Computed values

## MgHgZn2Se4 (P3m1)
HSE03 results
volume: 26 Å³ per atom

## AsSBr (P63mc)
PBEsol+D3(BJ) results
formation energy: -0.5 eV per atom

## LaLuP2 (P4/mmm)
HSE results
bulk modulus: 82 GPa

## AlS (P63/mmc), at 1.5 GPa
rVV10 results
calculated smallest direct gap: 2.360 eV

## BaCaZnBi2 (Cmc21)
PET-OMat-S (machine-learned potential) results
lowest optical phonon at the zone centre (negative if imaginary): 40.00 cm⁻¹
mean lattice thermal conductivity at 300 K: 1.115 W/(m K)
mean lattice thermal conductivity at 300 K with a single isotope of each element: 1.121 W/(m K)

## TiSn (I4/mmm)
HISS results
calculated band gap: 0.0 eV

## Hf2V2N3 (Imm2)
r2SCAN+SOC results
density of states within about 0.2 eV of the Fermi level: 0.538 states/eV per atom

## In2P2S2TeSe5 (P1)
PET-OMAD-S+D3(BJ) (machine-learned potential) results
bulk modulus: 28 GPa

## ZrCoBi (F-43m)
vdW-DF2 results
volume: 22 Å³ per atom

## Zr3MoAu2 (P4/mmm), at the lattice parameters of Zr3MoRh2
PBEsol+DMFT results
largest lasting moment of a d shell in the paramagnet: 0.075 μB
largest instantaneous moment of a d shell: 1.702 μB
mass enhancement of the quasiparticles: 1.026

## La3Au3Sb2AsH3 (R3)
HSE results
volume: 20 Å³ per atom

## ZrNb2TaS8 (P3m1)
optPBE-vdW results
formation energy: -1.3 eV per atom

## Sb2Te2Se (P21/m)
r2SCAN+D3(BJ) results
hole mass (harmonic mean over directions): 0.252 m_e

## anti-Ruddlesden–Popper Ca4Bi2O, [100], [001] shear strain component = +4.5%
LDA (VWN) results
calculated band gap: 0.7 eV

## ZnCd3S2Te2 (Cm)
HSE results
calculated band gap: 1.4 eV

## ScVO2Cl2 (Pmm2)
HSE12 results
magnetic moment: 0.3 μB per atom

## InAl2 (R-3m)
LDA+SOC results
calculated band gap: 0.0 eV

## Hf2NiS4 (Cm)
MACE-MPA-0+D3(BJ) (machine-learned potential) results
elastic Debye temperature: 319.7 K

## LiTeF6 (Fm-3m)
r²SCAN results
density of states within about 0.2 eV of the Fermi level: 0.437 states/eV per atom

## full-Heusler TiNi2Sn
r²SCAN results
calculated band gap: 0.0 eV
experiment: band gap 0 eV (Heusler, a metal, no gap)

## CsRbI2 (P-6m2)
r²SCAN results
static dielectric constant: 5

## WNbSi2 (P4mm)
r²SCAN results
density: 9.367 g/cm³
mean distance to the nearest neighbour: 2.620 Å
lattice constant a: 3.262 Å
lattice constant c: 5.546 Å
mean distance from the Nb site to its 14 nearest neighbours: 2.894 Å

## CsRbHfCl2I4 (Cm)
MS0 results
volume: 41 Å³ per atom

## CaAl2Si2O8 (P-3)
rigid-ion Morse (force field) results
remark: without LO-TO splitting
highest zone-center phonon: 985 cm⁻¹